Calculated properties

Compound	System	Method	Remark	Energy per atom relative to the bulk metal [eV]	Binding energy per atom against free atoms (positive if bound) [eV]	Energy to split into adsorbed clusters of 3 and 2 atoms [eV]
Ti_5 on fully CH₃-terminated Si(111) (one CH₃ on each top Si atom)	lowest form found, unreacted with the surface	rev-vdW-DF2	the same calculation in r2SCAN+rVV10 missed its lab check; may include a change of the surface itself; rests on an intact structure that is metastable against reacting with the surface	2.46	2.92	3.83